* slab of Pca2_1 Hf₀.₅Zr₀.₅O₂(111) in contact on both sides with the (111) surface of short-circuited platinum electrodes, 6 cation planes thick, ordered alloy, fcc Pt strained to fit the film, abrupt single-domain model, polarization counted from cubic fluorite, polarized from bottom to top, with one O vacancy just above cation plane 5 from the bottom (by its place in the cubic fluorite), on a site that is fourfold in the bulk, one per 45 Å², neutral cell, planes counted from the interface that the polarization points away from: r2SCAN+rVV10 (remark: not checked against measurements; an electrode reconstructed) out-of-plane polar cation-anion offset in cation plane 1 0.07 Å, out-of-plane polar cation-anion offset in cation plane 2 0.12 Å, out-of-plane polar cation-anion offset in cation plane 3 0.12 Å, out-of-plane polar cation-anion offset in cation plane 4 0.12 Å, out-of-plane polar cation-anion offset in cation plane 5 0.13 Å, out-of-plane polar cation-anion offset in cation plane 6 0.44 Å